Task: estimate the DFT-r2SCAN result for ZrFeC2 (P4/nmm).
Answer: average volume per atom 10.1 Å^3/atom

Task: estimate the CHGNet 0.3.0 (machine-learned potential) result for Nb3Mo13 (Amm2) (-1.6% biaxial strain in the (001) plane).
Answer: average volume per atom 16.2 Å^3/atom

Task: estimate the DFT-PBEsol result for Co5Ge (cobalt germanide) (#164) (at a pressure of 2.5 GPa).
Answer: magnetic moment per atom 1.12 μB per atom

Q: What does BEEF-vdW give for C12H12Br2Cl2AuN2 (P-1) (-1.2% uniaxial strain along [100])?
A: The density of electronic states g(E) within roughly 0.4 eV on either side of the Fermi level is 0.091 states/eV per atom.

Q: What does DFT-HSE06 give for CrTe3Se8 (P-3m1)?
A: The magnetic moment per atom is 0.17 μB per atom.

Q: What does HSE06+D3(BJ) give for C32H34N2O2S2 (#2) (at a pressure of 1.5 GPa) (remark: doubtful: the cell isn't fully relaxed)?
A: The calculated energy band gap is 1.29 eV.

Q: What does DFT-PBEsol give for SrIn2SnO6 (R-3) (+1% biaxial strain in the (0001) plane) (remark: doubtful)?
A: The orientationally averaged effective hole mass (harmonic average) is 2.554 m_e.

Task: estimate the r²SCAN+rVV10 result for Mo3VS8 (molybdenum vanadium sulfide) (#63).
Answer: density of electronic states g(E) within roughly 0.4 eV on either side of the Fermi level 0.322 states/eV per atom and total energy with respect to the Pmm2-ordered phase 2.201 meV per atom

Q: What does SCAN give for BaMgTe2 (barium magnesium telluride) (#123)?
A: The average volume per atom is 36.7 Å^3/atom.

Task: estimate the PBEsol+D3 result for a free-standing 2D crystal of Sn3S4Se2 (under an in-plane biaxial strain of +3%).
Answer: orientationally averaged effective hole mass (harmonic average) 0.441 m_e

Task: estimate the PET-OMat-S (machine-learned potential) result for Sc2IrRuCo4C2 (I4/mmm).
Answer: enthalpy of formation -0.33 eV/atom

Task: estimate the PET-OMat-S (machine-learned potential) result for BaSrZn2Cl8 (barium strontium zinc chloride) (#82).
Answer: second-order elastic constant C44 10.69 GPa, Poisson's ratio νH in the Hill approximation 0.331, polycrystalline P-wave velocity 3.743 km s⁻¹, isotropic aggregate VS 1.881 km s⁻¹ and θD^el 207.5 K

Task: estimate the PET-OMAD-S (machine-learned potential) result for 33R-SiC (R3m) (-2.4% biaxial strain in the (10-10) plane).
Answer: E(ε) − E(0) 20.28 meV per atom and average in-plane stress (tensile positive) -13.54 GPa

Q: What does DFT-PBEsol give for intermetallic VGa2 (#180)?
A: The softest optical mode frequency at q = 0 (negative if unstable) is 33.81 cm⁻¹.

Task: estimate the HSE12s result for Sr2AgBi (P4/mmm) (started as P4/mmm (form 1)).
Answer: density of electronic states g(E) within roughly 0.2 eV on either side of the Fermi level 0.405 states/eV per atom and average electron speed at the Fermi level 8.342 10⁵ m/s

Task: estimate the EV93 result for MgZnTe2 (magnesium zinc telluride) (#156).
Answer: calculated energy band gap 1.99 eV